DFT results

- Cu2HOCl (P4mm): MS1 (remark: doubtful: it includes the strain energy of another functional's geometry) E_f -0.34 eV per atom
- sodium scandium oxide (Na3ScO3) (Pm-3m, no. 221): DFT (PBEsol) E_f -2.10 eV per atom
- Li2MgSiSe3S (P1, no. 1): DFT (r2SCAN) E_f -1.19 eV per atom
- CdHg3SeTe3 (Amm2, no. 38): hybrid DFT (HSE06) E_f -0.36 eV per atom
- Ga5P2As2Sb (R3m, no. 160): AM05 (remark: doubtful: it includes the strain energy of another functional's geometry) E_f -0.28 eV per atom
- titanium nickel silicide (Ti2NiSi2) (P4/mbm, no. 127): DFT (PBEsol) E_f -0.82 eV per atom
- Al8As3N5 (I-4m2, no. 119): DFT (PBEsol) E_f -0.69 eV per atom
- potassium aluminum sulfide (KAlS2) (P-4m2, no. 115): DFT (PBEsol) E_f -1.14 eV per atom